rutile (titanium dioxide), vanadium substituting for titanium, spin-polarized, total moment 1 μB at charge state 0 and 2 μB at charge state -1 by r²SCAN + one-dimensional multiphonon theory with HSE06 coupling (remark: depends on the cell's size; from an extrapolated curve; such values missed their lab check badly, and real capture can be far faster) → direct non-radiative multiphonon capture cross-section for electrons at 300 K, defect initially in charge state 0 2.6e-16 cm²
ZnSe (zinc selenide) in F-43m, No. 216, stretched along [110], otherwise unconstrained by DFT (r2SCAN) → relative change in volume ΔV/V0 under 1% tensile strain 0.4 %, relative change in volume ΔV/V0 under 2.5% tensile strain 1.0 %, relative change in volume ΔV/V0 under 5% tensile strain 1.9 %, relative change in volume ΔV/V0 under 7.5% tensile strain 2.7 %, relative change in volume ΔV/V0 under 10% tensile strain 3.3 %, relative change in volume ΔV/V0 under 12.5% tensile strain 3.9 %